Calculated properties

transition-state theory on RPBE//r2SCAN+rVV10 predicts that the reaction O-H* + Si2H6 → O-SiH3* + SiH4 (first ligand exchange) on amorphous InGaZnO4 with 6.9 OH per nm² (1.16 nm² cell) (remark: r2SCAN+rVV10 missed its lab check on barriers; one patch of a glass that a learned potential made) has a log10 of the rate of crossing the barrier in s⁻¹ (from the gas at 1 Torr, per free site, 100 °C) of -21.0, a log10 of the rate of crossing the barrier in s⁻¹ (from the gas at 1 Torr, per free site, 200 °C) of -16.4, a log10 of the rate of crossing the barrier in s⁻¹ (from the gas at 1 Torr, per free site, 300 °C) of -13.3 and a log10 of the rate of crossing the barrier in s⁻¹ (from the gas at 1 Torr, per free site, 400 °C) of -11.1.
RPBE on r2SCAN geometries gives amorphous W64B20N16 with one W atom replaced by P (mean across local environments, one per site) (remark: not checked against measurements; a learned potential made the glass; some hops don't start from their lowest state; some hops differ from the host atom's; only 2 sites gave a value; sites were chosen for an easy hop of the host's atom) a binding energy to a neighbouring W vacancy (positive if they attract) of 0.03 eV and an activation energy of the vacancy hop relative to W's own (barrier difference less binding) of -0.58 eV.
HSE06 hybrid DFT gives W on Hf's site next to a vacancy of Hf in monoclinic HfO2 (space group P21/c) (net spin 1 μB at charge -1 and 0 μB at charge -2) (remark: one charge is never the lowest (negative U); such energies were too low in their lab check) a vertical emission energy if radiative (electron capture at charge -1) of 2.65 eV.
r2SCAN meta-GGA gives interstitial H near the interface of amorphous Al2O3 on amorphous SiO2 (3.0 Å into the amorphous Al2O3 from interface 1, bonded to 1 O at charge +1, bonded to 2 Al at charge -1) (remark: one site in one model; a metastable level in HSE06; includes a wider rearrangement of the stack; the H stays a proton, with its electrons on the stack's own atoms; the same calculation in HSE06 missed its lab check) a transition level above valence band of amorphous Al2O3 (0/-1) of 1.75 eV.